Computed values

Compound  Symmetry  Case  Functional  Remark  Result
amorphous In-Ga-Zn oxide (In:Ga:Zn = 2:1:1)  -  O atom (bonded to 1 In, 1 Ga and 1 Zn; 3.23 Å from the defect) at interstitial H (charge -1; as a hydroxyl; nearest metals In at 2.4 Å, Ga at 2.5 Å, In at 2.8 Å, In at 2.8 Å and In at 3.2 Å)  r2SCAN  such values missed their lab check; a learned potential made the glass; it may ionize in a larger cell; metals trap two of the electrons, and in HSE06 such forms are almost never as stable as charge +1; includes a lasting rearrangement of the glass  electric quadrupole coupling constant C_Q of the O-17 nucleus -5.27 MHz; quadrupolar asymmetry 0.83
C dangling bond (backed by three C, a C on a Si site of the top layer) with Sb in place of the C near the interface of SiO2 on the polar faces of 4H-SiC (model 4)  -  1.1 Å into the 4H-SiC from interface 1, the Si face, (0001), of 4H-SiC against SiO2  HSE06  one site in one model; this method missed its lab check  one third of the trace of the 121Sb hyperfine tensor A, atom with the most spin, charge state +1 2821.2 MHz
zincblende zinc telluride  -  In(Zn), charge +1, no free-carrier scattering, 1e20 defects/cm³  PBEsol (partly with r2SCAN force constants) + T-matrix and Boltzmann transport  the same calculation in r2SCAN missed its lab check on dopants that give free carriers; the defect's scattering is probably a little low; the change in the bonds probably reaches beyond the atoms calculated  300 K lattice thermal conductivity with phonon MFPs boundary-limited to 20 nm 2.68 W/(m K); 300 K lattice thermal conductivity with phonon MFPs boundary-limited to 100 nm 5.63 W/(m K); 300 K lattice thermal conductivity with phonon MFPs boundary-limited to 1000 nm 11.7 W/(m K)
outward F migration at the Al-terminated (110) surface of TiAl in its γ phase  -  indices of the four-atom cell, the most weakly bound atom of an adsorbed layer of 10.2 F atoms/nm² (7 per cell), with the others left on the surface, from its most stable site up to 2.15 Å deep to that on the surface  RPBE on rescaled rev-vdW-DF2 geometries  not checked against measurements; metastable, as a structure with another adatom moved lies lower; a lower route may have been missed; not the effective barrier, as the route passes a lower minimum that would trap the atom  saddle-point energy relative to the initial site, ZPE not included 0.01 eV
clean Cu2O(111) surface  -  reaction Cu* + ZrCl4(g) → [1 Zr in Cu's place, with 3 Cl adsorbed]* + CuCl(g) at a top Cu atom (originally bonded to 1 O), 1.24 nm² cell  rev-vdW-DF2//r2SCAN+rVV10  not checked against measurements; a state may be metastable  calculated reaction energy of the conversion reaction -1.18 eV
rocksalt magnesium monoxide  -  Au(Mg), charge +1, spin 1, about Oh symmetry, nucleus: O with 5 Mg at 2.09 to 2.14 Å and 1 Au at 2.17 Å, 2.17 Å from the atom with the most spin, mean of 6 alike  HSE06  -  smallest-magnitude principal value of the ¹⁷O hyperfine tensor -18.4 MHz; intermediate-magnitude principal value of the ¹⁷O hyperfine tensor -18.4 MHz; principal component of A(¹⁷O) with the largest absolute value -63.8 MHz; core-polarization contribution to the ¹⁷O isotropic hyperfine coupling constant 12.1 MHz
GeO2 glass  -  one NH3 molecule, at one cell's lowest site, centred 2.35 Å from the nearest atom of the undisturbed glass, closest contact N to Ge 2.09 Å, at rest  r2SCAN+rVV10  a learned potential made the glass  ω_harm of the guest (highest mode, fixed host) 3510 cm-1; 2nd highest harmonic normal-mode frequency of the gas species with the glass network fixed 3470 cm-1; 3rd highest harmonic normal-mode frequency of the gas species with the glass network fixed 3380 cm-1; 4th highest harmonic normal-mode frequency of the gas species with the glass network fixed 1630 cm-1; 5th highest harmonic normal-mode frequency of the gas species with the glass network fixed 1610 cm-1; 6th highest harmonic normal-mode frequency of the gas species with the glass network fixed 1270 cm-1
Al7BN8  No. 8  C(Al), an ordered alloy, on the 4b site with 4 N neighbours at a mean 1.90 Å  r2SCAN  -  Q_Bader(C), q = -3 -0.58 e
rock salt Al0.75Sc0.25N with Mg on 2.08% of the cation sites and Si on 2.08% of the cation sites  -  stress-free, one quasi-random Al34Sc12SiMgN48 cell  LDA  not checked against measurements  cell length a 4.138 Å
MoO2Br2(ads) → MoO2Br(ads) + Br(ads) on Mo(110) at a CO precoverage of 10.7 nm⁻²  -  1.12 nm² cell  rev-vdW-DF2  the saddle has no imaginary mode on a rigid slab  Mo-Br bond length in the transition state (breaking bond) 3.54 Å; net Bader charge of the adsorbate at the transition state -1.07 e; ZPE correction to the forward barrier 0.01 eV
TS2 for Si–N bond cleavage of Si(OH)3–NHSi(OH)3 by H3PO4/H3O⁺ in water, a cluster model of Si₃N₄  -  3 further explicit waters, etchant at 1 mol/L, its parts already together, associative path; at this point: Si-N breaks  B3LYP-D4/C-PCM  -  silicon–nitrogen separation along the bond to the leaving group 2.477 Å; modulus of the imaginary frequency ωi 122 cm-1
amorphous In-Ga-Zn oxide (In:Ga:Zn = 3:1:1)  -  Ga atom (bonded to 4 O; 3.72 Å from the defect) at interstitial H (charge -1; as a hydroxyl; nearest metals Ga at 2.4 Å, In at 2.5 Å, In at 2.6 Å, Ga at 2.9 Å and In at 3.1 Å)  r2SCAN  not checked against measurements; a learned potential made the glass; it may ionize in a larger cell; metals trap two of the electrons, and in HSE06 such forms are almost never as stable as charge +1; includes a lasting rearrangement of the glass; without the cell's charged background, about 0.2 eV higher per unit of positive charge; with the core hole its sign may differ  initial-state Ga 1s core-level binding energy shift relative to the Ga average in the defect-free film -0.04 eV; initial-state Ga 1s core-level shift (CLS) from the same atom's binding energy in the pristine structure -0.10 eV
step Mo(OH)Cl4* + H* → MoCl4* + H2O* on Mo5Si3(110) with Si termination  -  -  harmonic transition-state theory on rev-vdW-DF2  this method missed its lab check on barriers; a bond is so stretched that an adsorbate may be little more than its pieces; the barrier may be far too high, as the path may not begin at the reactant's lowest pose; only an estimate, as no saddle converged; further bonds break past the saddle  base-10 logarithm of the per-site reverse rate constant in s⁻¹ at 300 °C and unit coverages 4.0
rutile SnO2  P42/mnm  Cd on Sn's site, charge +1, spin 3/2, about C1 symmetry, nucleus: Sn with 6 O at 1.99 to 2.12 Å, 2.12 Å from the atom with the most spin  DD-PBE0 on HSE06 geometries  the isotropic part lacks core polarization  ¹¹⁹Sn isotropic hyperfine parameter 46.4 MHz; anisotropic part (A∥ − a)/2 of the ¹¹⁹Sn hyperfine interaction 1.52 MHz
Ga/1H-WSe2 free-standing monolayer with a four-Se vacancy cluster made of two adjacent empty columns (one Ga atom)  -  at the transition state for passing through  r2SCAN+rVV10  -  normal distance to the central plane of the 2D layer 0.00 Å; electrons lost by Ga according to Bader charge analysis -0.14 e; Hirshfeld spin moment of Ga 0.02 μ_B; net spin moment 1 μ_B; d_min(Ga–W) 2.34 Å; deformation energy, E_def, of the 2D sheet 2.75 eV
regular Hf-O bond near the interface of HfO2 on Ge(001)  -  1.8 Å into the amorphous HfO2 from interface 1, the upper (001) face of Ge against HfO2, total charge 0, reaction: among the atoms of Hf-O + HF, a step that breaks O-Hf, O-Hf, O-Hf, O-Hf, Hf-O and O-H and forms O-Hf and O-H  r2SCAN+rVV10 + transition-state theory with a kT/h prefactor  one path at one site in one model; a more direct path may be much lower; not checked against measurements  log₁₀ of the forward reaction rate (s⁻¹) including zero-point energy at 125 °C -10.4; log₁₀ of the forward reaction rate (s⁻¹) including zero-point energy at 400 °C -0.6; log10 kr (s⁻¹, ZPE-corrected, T = 125 °C) -17.7; log10 kr (s⁻¹, ZPE-corrected, T = 400 °C) -5.0
capacitor stack at 0 V (film: wurtzite Al0.67Sc0.33N (0001), both electrodes: Ru (0001))  -  8 cation planes thick, ordered alloy with zigzag chains of the rarer cation, hcp Ru strained to fit the film, abrupt single-domain model, with 1/3 N removed for each outermost cation at its top interface, at the bottom electrode  PBEsol with a finer k-mesh on r2SCAN+rVV10 geometries  the same calculation in r2SCAN+rVV10 missed its lab check; includes any change in the interface's bonding  electron barrier with polarization pointing away from the electrode minus that with it pointing toward the electrode -0.35 eV
PH2⁺ + NiPr2 + 2e⁻ channel in electron ionization of gas-phase PH2(NiPr2)  -  -  ωB97M-V//ωB97X-D3(BJ)  not checked against measurements  Eth (thermochemical, 0 K) 12.45 eV
hydroxylated α-cristobalite SiO2(101) (single silanols, 4.9 OH/nm²)  -  band of the O-H stretch of OH bonded to Hf (the highest in wavenumber of 3 such; one mode per cell) at the reacting site before the step Hf-O-H* + ZnEt2 → Hf-O-ZnEt* + C2H6 (earlier: HfCl4 binds at O-H and loses Cl as HCl, then H2O replaces the grafted group's Cl with OH, releasing HCl (three times)), 1.6 nm² cell  r2SCAN+rVV10  -  mean length of the bonds involved in the stretch 0.954 Å; longitudinal Cartesian force constant between the bonded atoms 53.3 eV/Å²
Co adatom on Fe(100)  -  -  RPBE  the same calculation in r2SCAN+rVV10 missed its lab check on barriers  lowest-barrier direction's hop activation energy 1.080 eV; exchange diffusion barrier with a surface atom 1.002 eV
originally adsorbate-free Si(100) with buckled dimer rows in p(2×2) order, with 3.4 N nm⁻² added by adsorption  -  reaction 1/2 N2(g) → N(surface), 1.18 nm² cell  HSE06//r2SCAN+rVV10  r2SCAN+rVV10 missed its lab check on metals; a rebuilt layer, which a real surface needn't reach  ΔEr averaged over coverage from 0 to this value -1.21 eV; average reaction energy from 1.7 per nm² to this coverage -1.37 eV
4H-carborundum  -  Ga(Si)-O(C) pair, 4H polytype, charge 0, spin 1/2, on the hexagonal site of Si and the quasi-cubic site of C, about C1 symmetry, nucleus: Ga with 3 C at 1.96 Å and 1 O at 2.15 Å, part of the defect, 3.37 Å from the atom with the most spin  HSE06  -  ⁶⁹Ga nuclear quadrupole coupling eQV_zz/h 84.6 MHz; η_EFG 0.02; net spin within the atom's Voronoi cell 0.036 electrons; site-projected net spin of s character (PAW sphere) 0.002 electrons; p-projected spin magnetization within the atom's PAW sphere 0.016 electrons; integrated d spin density inside the atomic PAW sphere 0.001 electrons
metallic silver (Ag)  No. 225  free-standing 2.29 nm diameter [110] nanowire, 69 atoms per repeat  RPBE on rescaled r2SCAN geometries  -  electronic density of states at the Fermi energy, N(EF) 0.338 states/(eV atom)
a 4-atom Co cluster on hydroxylated monoclinic HfO2(-111), with 2.3 terminal OH and 2.3 bridging OH per nm²  -  lowest form found, unreacted with the surface  rev-vdW-DF2  the same calculation in r2SCAN+rVV10 missed its lab check; rests on an intact structure that is metastable against reacting with the surface  adatom detachment energy (one atom, final state an isolated adatom) 1.13 eV
the gas-phase oxidative addition Ru(C2H5)Cp(CO) + HF → RuH(C2H5)CpF(CO)  -  -  r2SCAN-D4//ωB97X-D3(BJ)  the same calculation in ωB97M-V missed its lab check on transition metals' reaction enthalpies; a species has a lower, rearranged form; the path may end in a higher isomer of the product  enthalpy change from reactants to products at 298 K 4.0 kJ mol⁻¹
Lu substituting for W in free-standing monolayer 2H-WSe2  -  -  r2SCAN+rVV10  a lower bound, as the guest's own compounds aren't counted; not checked against measurements  neutral defect formation energy under W-rich conditions, with μ_Lu referenced to hcp Lu -0.42 eV; neutral defect formation energy under Se-rich conditions, with μ_Lu referenced to hcp Lu -2.04 eV
a-InGaZnO (In:Ga:Zn = 1:2:1)  -  O atom (bonded to 1 In and 2 Ga; 3.07 Å from the defect) at interstitial H (charge +1; as a hydroxyl; nearest metals Ga at 2.5 Å, Zn at 2.5 Å, Zn at 2.6 Å, In at 2.8 Å and Ga at 3.0 Å)  r2SCAN  not checked against measurements; a learned potential made the glass; without the cell's charged background, about 0.2 eV higher per unit of positive charge; with the core hole its sign may differ  initial-state O 1s core-level binding energy shift relative to the O average in the defect-free film 0.64 eV; initial-state O 1s core-level shift (CLS) from the same atom's binding energy in the pristine structure 0.03 eV
diffusion of the interstitial F along the Σ3 (112)[1-10] symmetric tilt grain boundary in CsCl-type IrAl  -  -  r2SCAN  not checked against measurements  defect formation energy at the boundary minus that of the same defect in bulk IrAl -2.21 eV
2H-MoSe2 (space group P63/mmc) with Cl replacing 1.56% of the Se atoms (5.0×10²⁰ cm⁻³)  -  bulk layered crystal, periodic array of neutral dopants, at the undoped r2SCAN+rVV10 lattice, site symmetry 3m, no spin-orbit coupling  LAK on r2SCAN+rVV10 geometries  not checked against measurements; another form is close in energy, and other methods may prefer it; the mass is rough, as the band is strongly mixed  ratio of doped to pristine band group velocity at the Fermi level, with supercell folding corrected for 0.89
near-interface N dangling bond with three Ga back bonds for SiO2 on polar-oriented Al0.25Ga0.75N  -  1.0 Å into the Al0.25Ga0.75N from interface 2, the N face, (000-1), of Al0.25Ga0.75N against SiO2, total charge 0, reaction: N-H + H′2 → N-H′ + HH′  r2SCAN+rVV10 + transition-state theory with a kT/h prefactor  one path at one site in one model; not checked against measurements  log₁₀ of the forward reaction rate (s⁻¹) including zero-point energy at 125 °C -30.5; log₁₀ of the forward reaction rate (s⁻¹) including zero-point energy at 400 °C -12.6; log10 kr (s⁻¹, ZPE-corrected, T = 125 °C) -30.5; log10 kr (s⁻¹, ZPE-corrected, T = 400 °C) -12.6
a-In-Ga-O (cation ratio In:Ga = 1:2)  -  O atom (bonded to 2 In and 2 Ga; 3.26 Å from the defect) at an O vacancy holding one H (charge +1; as H on metal; the missing O was bonded to 1 In and 2 Ga; nearest metals Ga at 1.7 Å, In at 2.2 Å, Ga at 2.4 Å, In at 3.2 Å and Ga at 3.6 Å)  LAK on r2SCAN geometries  such values missed their lab check; a learned potential made the glass  electric quadrupole coupling constant C_Q of the O-17 nucleus 3.02 MHz
clean wurtzite ZnO(10-10)  -  surface Zn atom (bonded to H and 2 O; 0.3 Å above the adsorbate-free surface's top heavy atom) beside reacted SiH4 (split into SiH3 (on O) and H (on Zn)), coverage 0.75 per nm²  PBEsol ΔSCF on r2SCAN+rVV10 geometries  its lab check passed, but had no case like this; other products may be lower  ΔBE(Zn 2p3/2) vs. the substrate peak 0.55 eV